DFT results

Compound; Symmetry; Functional; Remark; Energy of formation [eV per atom]
Ge₃S₂Se₂Te₂; No. 156; r2SCAN+D3(BJ); -; -0.1
LuNiC₂; No. 129; HSE06; -; -0.3
KTlCa₂Br₆; No. 146; HSE06; -; -2.0
Na₃TaSe₃Te; No. 36; LDA; doubtful: it includes the strain energy of another functional's geometry; -0.9
Na₂TiN₂; No. 164; HSE06; -; -0.6
CsAcTe₂; No. 194; r2SCAN+rVV10; -; -1.8
CuCoPtPd; No. 47; LDA; doubtful: it includes the strain energy of another functional's geometry; 0.0
PrCuAl₃; No. 107; PET-OMat-S (machine-learned potential); -; -0.5